trigonal Al₄In₄Te₂Se₃S₃ (P3m1) by LDA => mixing enthalpy with respect to P3m1 In₈Te₂Se₃S₃ and P3m1 Al₈Te₂Se₃S₃ 16.82 meV atom⁻¹